Crystal	System	Theory	Remark	Shortest bond from adsorbate N to surface Pt [Å]
N* on clean Pt(111)	coverage 0.94 per nm²	r²SCAN+rVV10	the program warned about an electronic state	1.93